First-principles data

Crystal; Case; Functional; Remark; Infrared intensity (per cell, field normal to the surface) [km/mol]
SiO2(101) (α-cristobalite, 4.9 single silanols/nm²); "band of the Si-O stretch of OH bonded to Si (mixed with the motion of the slab's own bonds; 3 modes per cell) at the reacting site before the step O-HfBr3* + H2O → O-HfBr2(OH)* + HBr (earlier: HfBr4 binds at O-H and loses Br as HBr), 1.6 nm² supercell"; rev-vdW-DF2; not checked against measurements; 27
Si(100)-(2×1), with one H on each dimer atom; "band of the C-C stretch of CH bonded to two C and Hf (mixed with the bend of CH bonded to two C and Hf; C-C stretch of CH3 bonded to C; the 3rd highest in wavenumber of 3 such; one mode per cell) at the reacting site after the step Si-H* + Hf(MeCp)2Me(OMe) → Si-Hf(MeCp)2(OMe)* + CH4, 1.2 nm² cell"; DFT-PBEsol; "not checked against measurements; the product may have lower forms"; 0.0